According to ωB97M-V//r²SCAN+rVV10, PhSH adsorbed on hydroxylated anatase TiO2(001), with 4.7 terminal OH per nm² (coverage 0.78 per nm², intact) (remark: not checked against measurements; the real surface's reconstruction is left out) has an adsorption energy, negative when adsorption is favourable of -0.82 eV.
According to harmonic transition-state theory on rev-vdW-DF2, the reaction Al(C2H5)(dmap)* → Al(C2H5)* + dmap* on Al-terminated θ-CuAl2(001) (dmap: 1-dimethylamino-2-propoxide) (remark: this method missed its lab check on barriers; DFT didn't follow the whole path) has a log10 of the rate constant of the forward reaction in s⁻¹ at 200 °C of 2.4, a log10 of the rate constant of the forward reaction in s⁻¹ at 300 °C of 4.2, a log10 of the rate constant of the forward reaction in s⁻¹ at 400 °C of 5.5 and a log10 of the backward rate constant in site⁻¹ s⁻¹ at 300 °C and unit coverages of 5.3.
At the scalar-relativistic r²SCAN level, the V–Lu pair (neutral atoms, isolated) (lowest state found, φ defined by V(r) = (Z_1Z_2e²/4πε_0r)φ(r)) (remark: not checked against measurements) shows an interatomic screening function at 0.3 Å separation of 0.116, an interatomic screening function at 0.35 Å separation of 0.0903, an interatomic screening function at 0.4 Å separation of 0.0701, an interatomic screening function at 0.45 Å separation of 0.0547, an interatomic screening function at 0.5 Å separation of 0.0432 and an interatomic screening function at 0.6 Å separation of 0.0279.
At the ωB97X-D3(BJ) level, gaseous n-C3F7 (name: heptafluoropropyl radical) shows a zero-point vibrational energy (ZPVE) of 1.015 eV.
According to r²SCAN-D4/SMD//B3LYP-D4, the Si–O cleavage reaction of Si(CH3)3-OSi(CH3)3 with OH⁻ (solvent: water) (3 additional explicit H₂O, etchant at 1 mol L⁻¹, associative reaction path) (remark: this method missed its lab check; the change with temperature is unreliable) has a log10 of the per-bond transition state theory rate in s⁻¹ at 80 °C in 1 M etchant of -1.8.
According to RPBE//rev-vdW-DF2, the bond scission of adsorbed WCl5 that gives WCl4* and Cl* on tungsten (110) (remark: it probably has a faster way to split) has an activation barrier relative to the adsorbed reactant of 0.13 eV and a transition-state energy relative to the gas-phase reactant of -3.47 eV.
According to HSE06 on r²SCAN geometries, In2O3 (Ia-3) with Sn on 6.25% of the In sites (1.9×10²¹ cm⁻³) (periodic array of neutral dopants, site beside 6 O, at the undoped r2SCAN lattice, site symmetry -3, no spin-orbit coupling) (remark: not checked against measurements; another form is close in energy, and other methods may prefer it) has a band velocity renormalization v/v_undoped at the Fermi surface (corrected for Brillouin-zone folding) of 1.03, a Bloch spectral weight of the unfolded band at the Fermi level EF of 98 %, a Sn band character at EF of 4.8 % and a Fermi-surface band character from the original atom on the dopant site, before substitution of 3.4 %.
According to PBEsol ΔSCF on r²SCAN+rVV10 geometries, a C atom (bonded to 3 H and Al) of intact adsorbed AlMe3 on clean cubic TaN(100) in a distorted geometry (θ = 0.65 nm⁻²) (remark: its lab check passed, but had no case like this; the thin slab distorts; the surface is metastable, as it has a lower form; the slab is probably too thin, so it may be 0.4 eV off) has an EB(C 1s) (EF = 0, calibrated to one experimental line) of 284.19 eV.
According to ωB97M-V//r²SCAN+rVV10, the reaction [C5H7O2]* + Hf(NO3)4 → NO3* + [C5H7O2]Hf(NO3)3 at a full inhibitor layer of acetylacetone (enol) (bound by Hacac + NH2* → C5H7O2* + NH3; 3.4 per nm²), less one molecule per cell, on non-crystalline Si3N4 with 4.3 surface NH2 and 4.3 surface NH per square nanometer (1.16 nm² of surface per supercell) (remark: not checked against measurements; from a constrained structure, not a true saddle; its edge-sharing tetrahedra may be unusually reactive; one patch of a glass that a learned potential made; the slab has a lower form) has a transition-state energy relative to the separated reactants of 0.95 eV and a surface reaction barrier starting from the adsorbed state of 2.62 eV.
According to PBEsol ΔSCF on r²SCAN+rVV10 geometries, an N atom (bonded to H, and to O and 2 Al of the surface) of intact adsorbed NH on amorphous Al2O3 surface with OH at an areal density of 7.2 nm⁻² (θ = 0.90 nm⁻²) (remark: not checked against measurements; one small patch, and a learned potential made the glass; the surface is metastable, as it has a lower form; at best metastable, as a reacted form is lower; a bond of the surface opens) has a nitrogen 1s core-electron binding energy shift (ΔCEBE) from N bonded to 3 H in gaseous NH3 of -0.85 eV.
According to HSE06 ΔSCF on r²SCAN geometries, an In atom (with a share of the trapped electrons; neighbours O at 2.24, 2.24, 2.26, 2.32 and 2.41 Å; nearest metal In at 3.04 Å; 1.75 Å from the defect) at an O vacancy (charge 0; the missing O was bonded to 3 In; nearest metals In at 1.5 Å, In at 1.8 Å, In at 3.0 Å, In at 3.6 Å and In at 3.7 Å) in amorphous-phase In2O3 (remark: not checked against measurements; a learned potential made the glass) has a ΔBE(In 3d) relative to the In mean in the defect-free film of -0.14 eV.
At the transition-state theory on optB88-vdW//r²SCAN+rVV10 (no better than guessing on published processes) level, the initial uptake of bis(cyclopentadienyl)cobalt after the inhibitor acetylacetone (enol) (100 Pa; a layer with a one-molecule gap in each cell wherever it stays) on bare Cu(111) versus methylated amorphous SiO2 (a model of SiOCH), with 2.8 Si-CH3 and 1.4 OH per nm² (precursor at 10 Pa) (remark: r2SCAN+rVV10 missed its lab check on sticking probabilities; first steps on ideal surfaces, not a film's selectivity; one patch of a glass that a learned potential made; the slab may have a lower form; this approach missed its lab check on selectivity; uptake on Cu(111) is rough) shows a log10[uptake rate on Cu(111) / uptake rate on SiOCH] at 150 °C of 6.9, a log10[uptake rate on Cu(111) / uptake rate on SiOCH] at 250 °C of 4.5 and a log10[uptake rate on Cu(111) / uptake rate on SiOCH] at 350 °C of 3.0.
According to ωB97M-V//PBE0-D3(BJ), the gas-phase reaction Zr(NMe2)4(NHMe2) → Zr(NMe2)4 + HNMe2 (remark: not checked against measurements) has a bond strength as the dissociation enthalpy at T = 298 K of 62.8 kJ mol⁻¹, a ΔG (298 K, 1 bar) of 7 kJ mol⁻¹, a ΔG (500 K, 1 bar) of -31 kJ mol⁻¹ and a ΔG (700 K, 1 bar) of -67 kJ mol⁻¹.
According to DFT (r2SCAN), monoclinic P21/c Hf0.5Zr0.5O2 with 3.12% cation-site Ba doping and 1.56% of O sites vacant for charge compensation (εxx = εyy = +3% referred to the polar phase's (001) plane, this phase's own lowest-energy orientation, one SQS realization, Zr16Hf15BaO63) (remark: not checked against measurements) has an orientationally averaged static dielectric constant, clamped cell of 19.9, a strain-clamped static permittivity along the film normal, with both the long axis and the twofold axis in the plane of the film of 21.4, a tr(ε∞)/3 of 4.66, a lowest principal low-frequency permittivity at constant strain, electronic plus ionic of 17.0, a median principal value of the static relative permittivity tensor, constant strain of 21.1 and a maximum principal value of the clamped static dielectric tensor (constant strain) of 21.6.
At the DD-r²SCAN level, interstitial Ir in 4H-SiC in P63mc (net spin 1 μB at charge 0 and 0 μB at charge -1) shows a configuration coordinate displacement ΔQ for the 0/-1 transition of 2.47 amu^½ Å and a max. atomic displacement, 0/-1 of 0.18 Å.
At the ωB97M-V//ωB97X-D3(BJ) level, dissociative ionization of gaseous GeF3(NH2) to GeF3⁺ + NH2 + 2e⁻ by electron impact (remark: not checked against measurements) shows a thermochemical threshold at 0 K of 13.94 eV.
According to DFT (r2SCAN), a nitrogen dopant on a fluorine site in fluorite calcium fluoride has a nearest-neighbor N-Ca distance (charge state -1) of 2.30 Å, a N off-site displacement, q = -1 of 0.00 Å, a nearest-neighbor N-Ca distance (charge state -2) of 2.18 Å and a N off-site displacement, q = -2 of 0.00 Å.
According to DFT (r2SCAN), an O atom (bonded to 3 Ga; to 4 Ga without the defect; 3.39 Å from the defect) at interstitial H (charge +1; as a hydroxyl; nearest metals Ga at 2.4 Å, Ga at 2.4 Å, Ga at 2.7 Å, Ga at 2.7 Å and Ga at 2.7 Å) in amorphous-phase Ga2O3 (remark: not checked against measurements; a learned potential made the glass; without the cell's charged background, about 0.2 eV higher per unit of positive charge; with the core hole its sign may differ) has an O 1s XPS binding energy shift (initial-state approximation) referenced to the mean of all O sites in the defect-free film of -0.44 eV and an O 1s binding energy shift without final-state effects, relative to the same atom in the absence of the defect of -0.04 eV.
According to PBE0-D3(BJ)//ωB97X-D3(BJ), the gas-phase dissociative ionization e⁻ + c-C4H7F → C4H7 (SMILES [CH]1CCC1) + F⁺ + 2 e⁻ (parent molecule: fluorocyclobutane) has a thermochemical threshold at 0 K of 22.25 eV.
According to r²SCAN+rVV10//PBE0-D3(BJ), the gas-phase reaction cyclo[CH(CH3)CH2CH2CH2CH2CH2] → cyclo[CH2CH2CH2CH2CH2CH] + CH3 has an enthalpy of reaction at 298 K of 335.3 kJ mol⁻¹.
According to DFT (r2SCAN), a Ge dangling bond (backed by two Ge and one O) with added OH near the interface of HfO2 on Ge(001) (0.3 Å into the Ge from interface 2, the lower (001) face of Ge against HfO2) (remark: one site in one model; the site was built around H, so may be tight; a lower structure may be missing; the passivant also bonds to other atoms; includes a wider rearrangement of the stack; not checked against measurements) has an EB vs. free OH radical, positive if bound, constant charge 0 of 4.06 eV, a binding energy (positive if bound) relative to a free OH radical (Fermi level at the VBM of Ge) of 3.90 eV, a binding energy (positive if bound) relative to a free OH radical (Fermi level at mid-gap of Ge) of 3.77 eV and a binding energy (positive if bound) relative to a free OH radical (Fermi level at the CBM of Ge) of 3.64 eV.
At the ωB97M-V/SMD//B3LYP-D4 level, the aqueous cleavage of the Ge-Ge bond of GeH2(GeH3)-GeH3 (a cluster model of germanium) by HF with H3O⁺ (3 further explicit waters, etchant at 1 mol/L, its parts already together, direct path with no adduct) (remark: this method missed its lab check) shows an electronic complexation energy (reactant complex minus separated reactants) of -27.3 kJ mol⁻¹, an electronic energy of the transition state relative to the separated reactants (Ge-F forms, Ge-Ge breaks and 3 H transfers) of 122.3 kJ/mol and a ΔE_elec of the product complex vs. separated reactants of -30.0 kJ mol⁻¹.
At the DFT (r2SCAN) level, a platinum dopant on a gallium site in wurtzite gallium nitride in P63mc, hexagonal (N↑ − N↓ equivalent to 3 μB at q = 0 and 2 μB at q = -1) (remark: this method missed its lab check) shows an E(0/-) - E_VBM of 1.91 eV and an E_CBM - E(0/-) of 0.46 eV.
At the rev-vdW-DF2//r²SCAN+rVV10 level, the reaction O-H* + Hf(NMe2)4 → O-Hf(NMe2)3* + HNMe2 (Hf(NMe2)4 = tetrakis(dimethylamido)hafnium) at a full inhibitor layer of chlorotrimethylsilane (bound by SiMe3Cl + H* → SiC3H9* + HCl; 2.5 per nm²), less one molecule per cell, on a-HfO2 slab with 6.7 surface OH per nm² (1.19 nm² of surface per supercell) (remark: not checked against measurements; one patch of a glass that a learned potential made) shows a ΔE_rxn (separated reactants → adsorbed products) of -1.14 eV and a reaction energy from the separated reactants to the separated products of -1.14 eV.
At the DFT-LDA level, perovskite PbTiO3 ((001) film at -1% biaxial strain, space group P4mm, pseudocubic axes a ≤ b, single domain at 0 K and fixed strain) (remark: the same calculation in r2SCAN+rVV10 missed its lab check; functionals disagree over twofold along one direction; functionals give different space groups; the cell is polar, so this may be a frozen ferroelectric's response) shows a lowest principal static dielectric constant of 35.5, an intermediate principal value of the static permittivity tensor of 319 and a largest eigenvalue of the static dielectric tensor of 319.
According to PBEsol in Quantum ESPRESSO on r²SCAN+rVV10 geometries, (001)-oriented polar orthorhombic HfO2 (space group Pca2_1) between short-circuited (111)-oriented platinum electrodes (single-domain slab with 8 cation planes, fcc platinum strained to fit it, atomically abrupt interfaces, polarization measured from the cubic fluorite structure) (remark: the same calculation in HSE06 missed its lab check; the electrode is strained by up to 6.2%; an electrode reconstructed) has a Φn (P pointing away from the interface) of 2.77 eV, a conduction-band offset from the electrode Fermi level (P toward the interface) of 3.02 eV, a hole Schottky barrier height with polarization pointing away from the interface of 1.66 eV and a hole injection barrier at the electrode to which the polarization points of 1.41 eV.
According to r²SCAN+rVV10, the reaction O-SiH(NMe2)2* + O3 → O-SiH(NMe2)(NMeCH2-OOOH)* (oxidant's insertion; following O-H* + SiH(NMe2)3 → O-SiH(NMe2)2* + HNMe2; the grafted Si is bonded to one O of the surface) on low-cristobalite SiO2(101) with 4.9 single silanol groups per square nanometre (slab model with a 1.63 nm² lateral cell) (remark: the saddle covers only a later part of the step; the saddle may be that of another motion) has a net Bader charge of the reacting C atom at the saddle point of 0.80 e and a net Bader charge of the reacting H atom at the saddle point of 0.58 e.
According to r²SCAN-D4//PBE0-D3(BJ), the gas-phase reaction In(OH)3 → In(OH)2 + OH (remark: not checked against measurements) has a bond strength as the dissociation enthalpy at T = 298 K of 326.3 kJ mol⁻¹.
At the DFT (r2SCAN) level, diffusion of the Ni self-interstitial along the coincidence interface of Si-terminated NiSi2(111) with Ti-terminated TiN(111) (7:12 coincidence cell, rotation angle 10.9°, TiN strained by -2.8% and -2.8%) (remark: this method missed its lab check; an idealized interface) shows a defect segregation energy with respect to bulk NiSi2 (negative = bound) of -1.77 eV.
According to r²SCAN with semicore states, a Ga atom (bonded to 5 O at 1.87 to 1.96 Å) in amorphous multicomponent oxide with In, Ga and Zn cations in a mole ratio of 2:2:1 (melt-quench model no. 1, without defects) (remark: such values missed their lab check; a learned potential made the glass) has a C_Q(⁷¹Ga) of 21.4 MHz.
According to ωB97X-D3(BJ), gaseous Mo(CO)3(PF3) (name: tricarbonyl(trifluorophosphine)molybdenum) has a charge on the Mo atom from Hirshfeld population analysis (HPA) of 0.34 e, a lowest CO ligand charge (Hirshfeld) of -0.15 e, a maximum Hirshfeld partial charge among the CO ligands of -0.04 e and a Hirshfeld charge of the trifluorophosphine ligand of 0.00 e.
According to r²SCAN+rVV10//rev-vdW-DF2, Al(EtCp)Cl2 adsorbed on Al/Ni-terminated NiAl(110) (remark: the same calculation in rev-vdW-DF2 missed its lab check on binding energies) has a harmonic Gibbs free energy of adsorption at 10 Pa and 200 °C of -0.42 eV, a harmonic Gibbs free energy of adsorption at 10 Pa and 300 °C of -0.15 eV and a harmonic Gibbs free energy of adsorption at 10 Pa and 400 °C of 0.12 eV.